Compound  Space group  Method  Remark  Magnetic moment per atom [Bohr magnetons per atom]
Ba4Bi2O  I-42d, No. 122  r²SCAN+rVV10  -  0.00
MnCo2As  Fm-3m  r2SCAN  -  1.50
K6Hg5O8  C2/m, No. 12  r2SCAN  -  0.00
KNO3  P4bm, No. 100  PBE  -  0.00
HfWNi2Ir4  Amm2, No. 38  r2SCAN  -  0.17
delta-LiAlO2  -  r2SCAN  -  0.00
Na3Mg3As2P  P4/nmm  r2SCAN  -  0.00
ZrOSe  P4/nmm, No. 129  r²SCAN+rVV10  -  0.00
Cs2Co2O5  Cm, No. 8  r²SCAN+U  -  0.00
AuW2S4Br  Pmc21, No. 26  r²SCAN+rVV10  -  0.00
UScAl4  F-43m  PBE  -  0.00
LiMnO2  P1, No. 1  r2SCAN  -  0.20
RbPrTa2O7  P4/mmm  r2SCAN  4f moments left out  0.00
CaIrO3-type Al2O3  Cmcm  r2SCAN  -  0.00
BPSe3  P213  r2SCAN  -  0.00
CeNi4B  P6/mmm, No. 191  PBE  -  0.00
NbNiAl  Cmcm, No. 63  PBE  -  0.00
Ni4Sb2O9  Cc, No. 9  r²SCAN+U  -  0.00
BiPd6Te3  C2/m, No. 12  r2SCAN  -  0.00
Rh2HfSn  Fm-3m, No. 225  r2SCAN  -  0.00
γII-Li2FeSiO4  -  r²SCAN+U  -  0.00
La2TeI2  R-3m  rev-vdW-DF2  -  0.00
VNiGe  Pnma, No. 62  r2SCAN  -  0.00
GeSO4  Pnma, No. 62  r²SCANh  -  0.00